DFT results

1. As-doped Cu(110) (one substitutional dopant, site 1.2 Å below the surface), As shifts off the site during geometry optimization: BEEF-vdW on rescaled rev-vdW-DF2 geometries (remark: the same calculation in rev-vdW-DF2 missed its lab check on pure metals) substitutional incorporation energy (As source: gaseous AsH3 minus 3/2 H2, Cu sink: crystalline Cu) -0.92 eV, E_seg (vs. equivalent site 3.7 Å deep, negative when this site is preferred) -0.52 eV